First-principles data

Crystal, Method, "Zr-N bond distance, center to ligand [Å]", "Zr-O bond distance, center to ligand [Å]", IAO partial charge of the central Zr atom [e], QTAIM atomic charge q(Zr) at the central atom [e]
gaseous Zr(NMe2)3(OtBu), PBE0-D3(BJ), 2.046, 1.941, 1.43, 2.45